DFT-r2SCAN run on rearranged form of α-cristobalite SiO2(101) with NH2, recoil ejection of NH2 from the surface, kick along the outward normal to the group NH2 as a whole, which has 1 N-Si bond to the surface and whose N lies 0.89 Å below the highest atom, 1.63 nm² cell at 0 K finished: nitrogen–silicon bond length to the surface before the kick = 1.70 Å, mean N-H bond length within the group (before the kick) = 1.02 Å, net charge of the group from Bader analysis before the impulse = -0.76 e, pre-recoil Bader charge QB of the N that receives the kick = -1.68 e, average QTAIM charge of the Si atoms directly bonded to it before the impulse = 3.20 e